Simulation summary

B2 Ba3 F1 Li1 Nb2 O11 [Imm2, orthorhombic] / r²SCAN / high-frequency dielectric constant 3.79 / lowest Γ-point optical vibrational wavenumber 10 cm-1 / top of the phonon spectrum at Γ with the LO–TO correction applied 1405 cm-1 / wavenumber of the lowest infrared-active vibration 10 cm-1